DFT results

I4/mmm Sr4As2O (101)/I-42d AgInTe2 (001) stack by r2SCAN+rVV10 -> W_sep 1.10 J m-2, minimum interfacial distance 2.54 angstrom, interfacial dipole shift -3.08 eV
I4/mmm In (101)/Fd-3m LaPt2 (100) stack, coincidence cell 2 by r2SCAN+rVV10 -> W_sep 2.19 J m-2, minimum interfacial distance 2.68 angstrom, Φ(film) − Φ(substrate) 0.0316 eV
Fm-3m PbS (110)/I-42d CuAlSe2 (101) stack by r2SCAN+rVV10 -> W_sep 0.771 J m-2, minimum interfacial distance 2.25 angstrom, interfacial dipole shift -1.28 eV
P4/nmm PrSF(001) on P63mc CdBr2(0001) [4H polytype] by r2SCAN+rVV10 -> W_sep 0.213 J m-2, minimum interfacial distance 3.57 angstrom, interfacial dipole shift 0.170 eV
Im-3m Nb (110)/Pm-3m NbIr3 (100) stack by r2SCAN+rVV10 -> W_sep 6.37 J m-2, minimum interfacial distance 2.66 angstrom, Φ(film) − Φ(substrate) -0.352 eV
I4/mmm In (101)/P6/mmm YB2 (10-11) stack, coincidence cell 2 by r2SCAN+rVV10 -> W_sep 1.85 J m-2, minimum interfacial distance 2.36 angstrom, Φ(film) − Φ(substrate) 0.719 eV
Pm-3m NiAl (110)/Pm-3n V3Ge (110) stack, coincidence cell 3 by r2SCAN+rVV10 -> W_sep 3.98 J m-2, minimum interfacial distance 2.27 angstrom, Φ(film) − Φ(substrate) 1.08 eV
Fm-3m Co2FeGa (110)/R-3m Ba3As2O8 (01-12) stack by r2SCAN+rVV10 (remark: this method failed a lab check: work of separation) -> W_sep 0.647 J m-2